Simulation summary

Crystal	Space group	System	Theory	Result
Ag<sub>3</sub>CoSn<sub>4</sub>	P-3m1	-	DFT-PBEsol	mean atomic volume 21 Å³/atom
Hf<sub>2</sub>N<sub>2</sub>O	I4/mmm	-	RS-DDH	computed bandgap 3.3 eV
O<sub>12</sub>Sc<sub>6</sub>Te	R-3	under an applied pressure of 8 GPa	DFT-HSE06	ΔV/V -4.029 %
RuGa2Al6	P-62m	-	r²SCAN+rVV10	mean atomic volume 16 Å³/atom